crystal; symmetry; case; lab value; method; remark; result
MnFeSn; Pnma, no. 62; -; -; HSE06; -; volume 17 Å³/atom
ZnBAsO5; P3_121, no. 152; -; -; MACE-MPA-0 (machine-learned potential); -; volume 11 Å³/atom
InBi; P4/nmm, no. 129; +4.5% biaxial strain in the (100) plane, other dimensions held; -; PBEsol; doubtful; mean Fermi velocity 6.118 10⁵ m/s
Cu3In2Sn; Amm2; -; -; PET-OMAD-S (machine-learned potential); -; volume 18 Å³/atom
Np2Rh2Sn; P4/mbm; -; -; PBEsol; -; volume 20 Å³/atom
Sb2O3; P6_3mc, no. 186; -; Sb2O3 (orthorhombic, Pccn): optical gap 3.3 eV; TM; -; theoretical smallest direct gap 0.948 eV
MgSiB4; P6/mmm, no. 191; -; -; r2SCAN+D3(BJ); doubtful: it includes the strain energy of another functional's geometry; formation energy 0.2 eV/atom
W2V2STe7; P3m1, no. 156; -; -; r2SCAN+D3(BJ); -; volume 25 Å³/atom
MnFe4Pt3Ni4; Pmmm, no. 47; -; -; PBEsol+SOC; -; "density of states within about 0.4 eV of the Fermi level 0.949 states/eV per atom; largest spin moment on one atom 3.344 μB; largest orbital moment on one atom, in size 0.075 μB"
CdCoC4N4Se4; I-4, no. 82; -; -; HISS; -; mean electron effective mass 1.29 m_e
BaZrN2; I-42d, no. 122; -; -; HSE06; -; volume 19 Å³/atom
IrCuO4; Cmmm; -; -; HISS; -; net magnetic moment 0.3 μB/atom
NiCo2Cu2Al; Imm2, no. 44; on the lattice of IrCo2Cu2Al; -; HSE06; -; net magnetic moment 0.8 μB/atom
CdI2-type MgI2; P-3m1, no. 164; -; -; rev-vdW-DF2; without LO-TO splitting; highest zone-center phonon frequency 259 cm-1
Pd5Ga; Pmmn, no. 59; -; -; r2SCAN; -; "density 11.32 g/cm³; mean distance to the nearest neighbour 2.717 Å; lattice constant a 3.882 Å; lattice constant b 8.251 Å; lattice constant c 5.511 Å; mean distance from the Ga site to its 12 nearest neighbours 2.740 Å"
Lu2Ni2O7; Fd-3m, no. 227; -; -; PBEsol; -; lowest optical phonon at the zone centre (negative if imaginary) 55.74 cm⁻¹
Pd8Mn; I4/mmm, no. 139; spins alternating (001) planes; -; PBEsol; doubtful: the k-mesh, or the interpolation on it, may be too coarse; energy relative to the ferromagnetic start -38.69 meV per Mn atom
Ta2W3Mo2; R-3m; -2% biaxial strain in the (0001) plane; -; r2SCAN; -; "density of states within about 0.2 eV of the Fermi level 0.341 states/eV per atom; energy relative to the unstrained cell 15.23 meV/atom; mean in-plane stress, positive in tension -7.669 GPa"
KRbLa2O4; P-6m2, no. 187; -; -; r2SCAN; -; lowest optical phonon at the zone centre (negative if imaginary) 38.31 cm⁻¹
Ir2Ga2Sn; P-3m1, no. 164; -; -; PBEsol; -; "density of states within about 0.2 eV of the Fermi level 0.527 states/eV per atom; shear modulus (Hill average) 41.91 GPa; Young's modulus (Hill average) 115.8 GPa; elastic constant C11 216.9 GPa; elastic constant C12 112.8 GPa; elastic constant C13 135.4 GPa"
YScIn6; P4/mmm, no. 123; -; -; WC; -; formation energy -0.4 eV/atom
Sc2In2AlN5; R3m, no. 160; R3m order with 12% unlike pairs; -; r2SCAN; -; "hole mass (harmonic mean over directions) 0.630 m_e; energy relative to the R-3m order with 0% unlike pairs 5.544 meV/atom"
ScIn3AlN5; Imm2, no. 44; -; -; HSE06; -; longest distance from N to its first shell of neighbours 2.154 Å
Na2FeRuO6; R-3, no. 148; -; -; r2SCAN; doubtful; net magnetic moment 0.2 μB/atom
Sr2ScAuO6; Fm-3m, no. 225; at 6 GPa; -; HSE06; doubtful; mean electron effective mass 0.51 m_e
SnSi3O6; R3, no. 146; R3 order with 54% unlike pairs; -; r2SCAN+rVV10; -; energy relative to the R3 order with 46% unlike pairs -501.4 meV/atom
Pb2In2O5; Immm, no. 71; -; -; DD-r2SCANH; -; theoretical band gap 2.3 eV
delafossite CuInO2; R-3m; +1.12% shear strain between [0001] and [11-20]; -; PBEsol+D3; doubtful: the gap is so narrow that the bands may be inverted; hole mass (harmonic mean over directions) 3.285 m_e
CrMn2Co; Fm-3m; +2.4% biaxial strain in the (110) plane; -; r2SCAN; -; net magnetic moment 2.8 μB/atom
Ga4AlB3P8; Pmm2; -; -; PBEsol; -; formation energy -0.2 eV/atom
Ni2Cu2In5Bi; P3m1, no. 156; on the lattice of Ni2Ag2In5Bi; -; r2SCAN+rVV10; -; density of states within about 0.2 eV of the Fermi level 0.454 states/eV per atom
Ag9Cu; P4/m, no. 83; -1.5% biaxial strain in the (100) plane; -; r2SCAN; -; volume 17 Å³/atom